| crystal | symmetry | method | volume [Å³ per atom] |
|---|---|---|---|
| MgCdZn2Te3S | Cm | r²SCAN | 29 |